First-principles data

CsAu2RhCl6 (R-3), at 6 gigapascals by N12-SX → theoretical Eg^dir 2.805 eV
ordered Mg0.6Zn0.4Se0.4Te0.6 (R3m) by DFT-HSE06 → theoretical Eg^dir 1.884 eV
Ba6S5Te (C2/m), +2.25% shear, axes [001] and [010] by DFT-r2SCAN → theoretical Eg^dir 2.438 eV
zinc-blende BeSe (F-43m) by DD-r2SCANH → theoretical Eg^dir 6.071 eV [measured: smallest direct gap 5.5 eV (zincblende, direct gap at zone centre)]